Calculated properties

Q: What does MACE-MPA-0 (machine-learned potential) give for thortveitite-type indium digermanate (applied [100]–[010] shear of +3.6%) (remark: without LO-TO splitting)?
A: The top zone-centre optical mode is 914 1/cm.

Q: What does BEEF-vdW give for orthorhombic Si2CSn (Fmm2, no. 42) (remark: without LO-TO splitting)?
A: The top zone-centre optical mode is 666 1/cm.

Task: estimate the PBEsol result for orthorhombic NbTa2Ge6 (C222, no. 21) (remark: without LO-TO splitting).
Answer: top zone-centre optical mode 265 1/cm

Task: estimate the PBEsol result for cubic CuAgYMg (F-43m, no. 216) (remark: without LO-TO splitting).
Answer: top zone-centre optical mode 222 1/cm

Task: estimate the MACE-MPA-0 (machine-learned potential) result for monoclinic ordered Cd2Sn0.5Ge0.5O4 (C2/m, no. 12) (biaxial ε_∥ = +0.5%, (010) plane) (remark: without LO-TO splitting).
Answer: top zone-centre optical mode 591 1/cm

Q: What does r²SCAN+D3(BJ)-ATM give for trigonal PtSrSeO6 (P312, no. 149) (remark: without LO-TO splitting)?
A: The top zone-centre optical mode is 711 1/cm.

Task: estimate the PBEsol result for tetragonal Ga6ZnCa (P4/mmm, no. 123) (remark: without LO-TO splitting).
Answer: top zone-centre optical mode 210 1/cm

Q: What does r2SCAN give for tetragonal CdLi2SiTe4 (I-42m, no. 121) (remark: without LO-TO splitting)?
A: The top zone-centre optical mode is 376 1/cm.

Q: What does PET-OMat-S (machine-learned potential) give for tetragonal CuPt8 (I4/mmm, no. 139) (remark: without LO-TO splitting)?
A: The top zone-centre optical mode is 176 1/cm.

Task: estimate the r2SCAN result for Al2GeTe (I-42d) (remark: without LO-TO splitting).
Answer: top zone-centre optical mode 387 1/cm

Q: What does PBEsol give for rhombohedral Mo3Nb2 (R-3m, no. 166) (remark: without LO-TO splitting)?
A: The top zone-centre optical mode is 247 1/cm.

Q: What does PET-OMat-S (machine-learned potential) give for cubic Ni2Mn (Fd-3m, no. 227) (remark: not the ground state; without LO-TO splitting)?
A: The top zone-centre optical mode is 408 1/cm.

Q: What does PBEsol give for monoclinic ordered Tl2PtSTe0.5Se0.5 (Cm, no. 8) (remark: without LO-TO splitting)?
A: The top zone-centre optical mode is 310 1/cm.

Task: estimate the PBEsol result for monoclinic ordered In0.8Al0.2Sb0.6P0.4 (Cm, no. 8) (+1% equibiaxial strain in (001), other strain components zero) (remark: without LO-TO splitting).
Answer: top zone-centre optical mode 392 1/cm

Q: What does r2SCAN give for tetragonal TiNb2Mg2 (I4/mmm, no. 139) (remark: without LO-TO splitting)?
A: The top zone-centre optical mode is 252 1/cm.

Q: What does PBEsol give for hexagonal Mn3Ge (P63/mmc, no. 194) (+2.4% equibiaxial strain in (0001), other strain components zero) (remark: without LO-TO splitting)?
A: The top zone-centre optical mode is 303 1/cm.

Task: estimate the r2SCAN result for Nb2MoPt (Fm-3m) (remark: without LO-TO splitting).
Answer: top zone-centre optical mode 209 1/cm

Q: What does MACE-MPA-0 (machine-learned potential) give for Mn2CoGe (F-43m) (remark: without LO-TO splitting)?
A: The top zone-centre optical mode is 241 1/cm.

Task: estimate the r2SCAN result for trigonal KAsS2 (P-3m1, no. 164) (remark: without LO-TO splitting).
Answer: top zone-centre optical mode 279 1/cm

Task: estimate the PBEsol result for hexagonal SnPd (P63/mmc, no. 194) (lattice fixed to that of AuSn) (remark: without LO-TO splitting).
Answer: top zone-centre optical mode 187 1/cm

Task: estimate the rVV10 result for monoclinic ethenetetracarbonitrile (P21/c, no. 14) (remark: without LO-TO splitting).
Answer: top zone-centre optical mode 2253 1/cm

Q: What does PET-OMAD-S (machine-learned potential) give for TiNbNi2Zn2 (P-3m1) (at 5 GPa) (remark: without LO-TO splitting)?
A: The top zone-centre optical mode is 336 1/cm.

Q: What does r2SCAN give for monoclinic ZnCsAs (C2/m, no. 12) (P = 4 GPa) (remark: without LO-TO splitting)?
A: The top zone-centre optical mode is 285 1/cm.

Q: What does PBEsol give for rhombohedral Zn4BeS4Te (R3m, no. 160) (remark: without LO-TO splitting)?
A: The top zone-centre optical mode is 586 1/cm.

Q: What does PET-MAD-S 1.6 (machine-learned potential) give for tetragonal Tl2SbBi (I-42d, no. 122) (remark: without LO-TO splitting)?
A: The top zone-centre optical mode is 141 1/cm.

Task: estimate the HSE06 result for rhombohedral V2ZrC2 (R-3m, no. 166) (remark: without LO-TO splitting).
Answer: top zone-centre optical mode 643 1/cm

Q: What does optB88-vdW give for tetragonal ordered LiIn0.5Ga0.5S2 (I-4, no. 82) (remark: without LO-TO splitting)?
A: The top zone-centre optical mode is 405 1/cm.

Task: estimate the Stillinger-Weber (force field) result for monoclinic ordered Hg0.5Zn0.5Se (Cm, no. 8) (remark: without LO-TO splitting).
Answer: top zone-centre optical mode 318 1/cm

Q: What does r²SCAN+D3(BJ) give for TaO2 (P-3m1) (remark: without LO-TO splitting)?
A: The top zone-centre optical mode is 598 1/cm.

Task: estimate the SevenNet-l3i5 (machine-learned potential) result for tetragonal AuCs5O2Se (P4/mmm, no. 123) (remark: without LO-TO splitting).
Answer: top zone-centre optical mode 534 1/cm

Task: estimate the PET-OMat-S+D3(BJ) (machine-learned potential) result for monoclinic copper trifluoride (C2/m, no. 12) (remark: without LO-TO splitting).
Answer: top zone-centre optical mode 489 1/cm

Q: What does HSE06 give for monoclinic AlZn4 (C2/m, no. 12) (remark: without LO-TO splitting)?
A: The top zone-centre optical mode is 267 1/cm.